Calculated properties

optB86b-vdW gives fluorite CdF$_{2}$(110) (slab thickness = 7.5 Å) (remark: doubtful: it includes the strain energy of another functional's geometry) a γ$_{surf}$ of 0.68 J m⁻².
DFT-r2SCAN predicts that ordered K$_{0.5}$Na$_{0.5}$HS (Pm) has a directionally averaged hole effective mass (harmonic mean) of 1.018 m0.
WC predicts that ordered SrCd$_{0.5}$Hg$_{0.5}$ (Fm$\bar{3}$m) has an average DOS within approximately ±0.4 eV of the Fermi level of 0.719 states/eV per atom.
PBE+D3(BJ) predicts that a sheet of HfSTe (P3m1) (1 layer) has a work function of 4.59 eV.